Computed values

* CaMgZnF<sub>6</sub> in P-31c, no. 163, hole carriers: HSE06+SOC (remark: The holes are so heavy that they may hop rather than move in bands, which the calculation assumes) 600 K Seebeck coefficient when doped to 1e+18 carriers per cubic centimeter 879 μV/K, 600 K Seebeck coefficient when doped to 1e+19 carriers per cubic centimeter 681 μV/K, 600 K Seebeck coefficient when doped to 1e+20 carriers per cubic centimeter 482 μV/K, 600 K Seebeck coefficient when doped to 1e+21 carriers per cubic centimeter 284 μV/K